Computed values

single Ru adatom at a triangular-microfacet step edge (B step) on the (111) face of Cu by transition-state theory on PBEsol with r²SCAN+rVV10's prefactor (remark: the same calculation in r2SCAN+rVV10 missed its lab check on barriers; the adatom is metastable, as it's lower once it enters or rearranges the surface) => periphery-diffusion hopping rate per path along the foot of the step at 25 °C 51000 s⁻¹, periphery-diffusion hopping rate per path along the foot of the step at 100 °C 1.8e+06 s⁻¹, periphery-diffusion hopping rate per path along the foot of the step at 250 °C 1e+08 s⁻¹, periphery-diffusion hopping rate per path along the foot of the step at 400 °C 9.8e+08 s⁻¹
single Mo adatom at a close-packed step on Mo(110) with 50% Sn in the edge row, at every other site by transition-state theory on r²SCAN+rVV10 (remark: this method missed its lab check on barriers; the adatom is metastable, as it's lower once it enters or rearranges the surface; the slab's magnetism may be an artefact; the added element's arrangement is assumed) => periphery-diffusion hopping rate per path along the foot of the step at 25 °C 0.041 s⁻¹, periphery-diffusion hopping rate per path along the foot of the step at 100 °C 23 s⁻¹, periphery-diffusion hopping rate per path along the foot of the step at 250 °C 31000 s⁻¹, periphery-diffusion hopping rate per path along the foot of the step at 400 °C 1.7e+06 s⁻¹
one adsorbed Ir atom at a B-type step (triangular microfacet) of Ir(111) with an alternating Ir–Al step edge by transition-state theory on RPBE with r²SCAN+rVV10's prefactor (remark: the same calculation in r2SCAN+rVV10 missed its lab check on barriers; the adatom is metastable, as it's lower once it enters or rearranges the surface; the added element's arrangement is assumed) => periphery-diffusion hopping rate per path along the foot of the step at 25 °C 0.089 s⁻¹, periphery-diffusion hopping rate per path along the foot of the step at 100 °C 40 s⁻¹, periphery-diffusion hopping rate per path along the foot of the step at 250 °C 43000 s⁻¹, periphery-diffusion hopping rate per path along the foot of the step at 400 °C 2.1e+06 s⁻¹
Ag monomer at a B step, the kind with triangular microfacets, on Ag(111) by transition-state theory on r²SCAN+rVV10 (remark: this method missed its lab check on barriers) => periphery-diffusion hopping rate per path along the foot of the step at 25 °C 5.7e+06 s⁻¹, periphery-diffusion hopping rate per path along the foot of the step at 100 °C 7.1e+07 s⁻¹, periphery-diffusion hopping rate per path along the foot of the step at 250 °C 1.2e+09 s⁻¹, periphery-diffusion hopping rate per path along the foot of the step at 400 °C 6.1e+09 s⁻¹
isolated Cu adatom at the A-type step (square microfacet) of Al(111) by transition-state theory on r²SCAN+rVV10 (remark: this method missed its lab check on barriers) => periphery-diffusion hopping rate per path along the foot of the step at 25 °C 210 s⁻¹, periphery-diffusion hopping rate per path along the foot of the step at 100 °C 25000 s⁻¹, periphery-diffusion hopping rate per path along the foot of the step at 250 °C 5.8e+06 s⁻¹, periphery-diffusion hopping rate per path along the foot of the step at 400 °C 1.2e+08 s⁻¹
isolated Cu adatom at the A-type step (square microfacet) of Rh(111) by transition-state theory on RPBE with PBEsol's prefactor (remark: the same calculation in r2SCAN+rVV10 missed its lab check on barriers) => periphery-diffusion hopping rate per path along the foot of the step at 25 °C 330000 s⁻¹, periphery-diffusion hopping rate per path along the foot of the step at 100 °C 9.2e+06 s⁻¹, periphery-diffusion hopping rate per path along the foot of the step at 250 °C 4.1e+08 s⁻¹, periphery-diffusion hopping rate per path along the foot of the step at 400 °C 3.3e+09 s⁻¹
isolated Ti adatom at the A-type step (square microfacet) of Ru(0001) by transition-state theory on PBEsol (remark: the same calculation in r2SCAN+rVV10 missed its lab check on barriers) => periphery-diffusion hopping rate per path along the foot of the step at 25 °C 59 s⁻¹, periphery-diffusion hopping rate per path along the foot of the step at 100 °C 9100 s⁻¹, periphery-diffusion hopping rate per path along the foot of the step at 250 °C 2.8e+06 s⁻¹, periphery-diffusion hopping rate per path along the foot of the step at 400 °C 6.8e+07 s⁻¹